DFT results

* AlC2N3Te [Pmmn]: r2SCAN+rVV10 net spin moment 0.00 μ_B/atom
* BaCu2In [R-3m, no. 166]: PBEsol net spin moment 0.00 μ_B/atom
* cotunnite-type lead bromide [Pnma, no. 62]: optB86b-vdW net spin moment 0.00 μ_B/atom
* HoBO3 [C2/c]: r2SCAN (remark: 4f moments left out) net spin moment 0.00 μ_B/atom
* Lu3YMg2B4 [P-3m1]: r2SCAN net spin moment 0.00 μ_B/atom
* Ti4AlGeN2 [P-6m2, no. 187]: r2SCAN net spin moment 0.00 μ_B/atom
* NaPS2 [P21/m]: HSE06+D3 net spin moment 0.00 μ_B/atom
* selenium [C2/m, no. 12]: rev-vdW-DF2 net spin moment 0.00 μ_B/atom
* Li2PtH2 [Immm, no. 71]: r2SCAN net spin moment 0.00 μ_B/atom
* LaBeGeH [P3m1]: HSE06 net spin moment 0.00 μ_B/atom
* Li2Se2O5 [C2]: r2SCAN net spin moment 0.00 μ_B/atom
* LiHf2N3 [Cmcm]: HSE06 net spin moment 0.00 μ_B/atom
* V3Sn [Cmcm, no. 63]: r2SCAN net spin moment 0.00 μ_B/atom
* Mg2TiB6 [P6/mmm, no. 191]: r2SCAN net spin moment 0.00 μ_B/atom
* Ge3Si2O9 [C2, no. 5]: r2SCAN+rVV10 net spin moment 0.00 μ_B/atom
* LiH3As2O7 [C2/m, no. 12]: r2SCAN net spin moment 0.00 μ_B/atom
* Nb2O2Br3Cl [P1, no. 1]: r2SCAN+D4 net spin moment 0.00 μ_B/atom
* Mg6Al2Si [P-62m, no. 189]: r2SCAN net spin moment 0.00 μ_B/atom
* LaTiGe3 [P63/mmc]: r2SCAN net spin moment 0.00 μ_B/atom
* zirconium tetrachloride [Fdd2, no. 43]: r2SCAN+rVV10 net spin moment 0.00 μ_B/atom
* AcBiTe [P4/nmm, no. 129]: r2SCAN+D4 net spin moment 0.00 μ_B/atom
* Pb2CdWO6 [R3, no. 146]: HSE06 net spin moment 0.00 μ_B/atom
* LiUNbO6 [P21/c, no. 14]: r2SCAN net spin moment 0.00 μ_B/atom
* SiTeO4 [Pnma, no. 62]: HSE06 net spin moment 0.00 μ_B/atom
* NaNbTeS [P21/m]: r2SCAN net spin moment 0.00 μ_B/atom
* RbMg2As2H [I4mm]: r2SCAN net spin moment 0.00 μ_B/atom
* magnesium phosphide [P-3m1, no. 164]: r2SCAN net spin moment 0.00 μ_B/atom
* ZrTiOs2 [P4/mmm]: r2SCAN net spin moment 0.00 μ_B/atom
* Sr3Tl5 [Cmcm, no. 63]: r2SCAN net spin moment 0.00 μ_B/atom
* Hg2P2Se6 [P-1, no. 2]: rev-vdW-DF2 net spin moment 0.00 μ_B/atom
* InGeBr3 [R3c, no. 161]: r2SCAN+rVV10 net spin moment 0.00 μ_B/atom
* YbZn2 [Imma, no. 74]: r2SCAN net spin moment 0.00 μ_B/atom